Computed values

Formula; Symmetry; Case; experimental value; Functional; Remark; Result
OsAgO4; I-4; -; -; PBEsol; doubtful; "theoretical density 5.129 g cm⁻³; a-axis lattice constant 6.490 Å; c lattice constant 5.566 Å; average nearest-neighbor distance at the 4-coordinate Os site 1.754 Å"
BaSWO6; P3; -; -; PBEsol; -; "theoretical density 5.374 g cm⁻³; mean nearest-neighbour (NN) spacing 1.766 Å; a-axis lattice constant 5.392 Å; c lattice constant 5.513 Å; average nearest-neighbor distance at the 3-coordinate S site 1.581 Å"
ordered Cs1.5Rb0.5PdH4; P-4; -; -; r2SCAN; -; "theoretical density 3.532 g cm⁻³; mean nearest-neighbour (NN) spacing 2.060 Å; a-axis lattice constant 6.127 Å; c lattice constant 8.830 Å; average nearest-neighbor distance around Cs (CN = 8) 3.149 Å; average nearest-neighbor distance around Rb (CN = 8) 3.058 Å"
AuNb2Ta2; C2/m; -; -; r2SCAN; -; "theoretical density 13.83 g cm⁻³; mean nearest-neighbour (NN) spacing 2.826 Å; a-axis lattice constant 10.12 Å; b 3.478 Å; c lattice constant 7.122 Å; angle β between the conventional lattice vectors a and c 134.5 °"
Pt2PdFe; P4/mmm; -; -; r2SCAN; -; "theoretical density 15.72 g cm⁻³; mean nearest-neighbour (NN) spacing 2.740 Å; average nearest-neighbor distance around Pt (CN = 12) 2.743 Å; average nearest-neighbor distance around Pd (CN = 12) 2.743 Å"
HfGe; Fm-3m; -; -; r2SCAN; -; "theoretical density 10.55 g cm⁻³; mean nearest-neighbour (NN) spacing 2.704 Å; a-axis lattice constant 5.408 Å; average nearest-neighbor distance at the 6-coordinate Ge site 2.704 Å"
GaZr4N3; Pm-3m; -; -; r2SCAN; -; "theoretical density 7.005 g cm⁻³; mean nearest-neighbour (NN) spacing 2.417 Å; a-axis lattice constant 4.834 Å; average nearest-neighbor distance at the 6-coordinate Ga site 2.417 Å"
Ge2SnS2Se4; P3m1; -; -; r2SCAN+D3(BJ); -; "theoretical density 5.182 g cm⁻³; mean nearest-neighbour (NN) spacing 2.552 Å; a-axis lattice constant 3.616 Å; c lattice constant 18.23 Å; average nearest-neighbor distance at the 6-coordinate Ge site 2.539 Å"
Ca2MgAl6C6; P-31m; -; -; r2SCAN; -; "theoretical density 2.994 g cm⁻³; mean nearest-neighbour (NN) spacing 2.149 Å; a-axis lattice constant 5.945 Å; c lattice constant 6.133 Å; average nearest-neighbor distance around Mg (CN = 12) 2.801 Å; average nearest-neighbor distance around Ca (CN = 12) 2.812 Å"
AlRu2Nb; Fm-3m; uniaxial [001] strain of -1.6%; -; r2SCAN; -; "theoretical density 9.249 g cm⁻³; mean nearest-neighbour (NN) spacing 2.658 Å; minimum first-shell distance around Ru 2.658 Å; longest center-to-vertex distance in the Ru coordination polyhedron 2.658 Å; average transverse strain 0.413 %"
ordered Ta2W0.5Mo0.5Ag; Amm2; -; -; r2SCAN; -; "theoretical density 14.72 g cm⁻³; mean nearest-neighbour (NN) spacing 2.788 Å; a-axis lattice constant 3.296 Å; b 6.489 Å; c lattice constant 12.86 Å; average nearest-neighbor distance at the 8-coordinate Ag site 2.867 Å"
SrAg2Si2; I4/mmm; -; density 5.94 g/cm³ (ThCr2Si2 type, X-ray density, X-ray diffraction), a = 4.38, c = 10.48 Å (ThCr2Si2 type, X-ray diffraction); r2SCAN; -; "theoretical density 5.913 g cm⁻³; mean nearest-neighbour (NN) spacing 2.646 Å; a-axis lattice constant 4.389 Å; c lattice constant 10.48 Å; average nearest-neighbor distance at the 5-coordinate Si site 2.573 Å"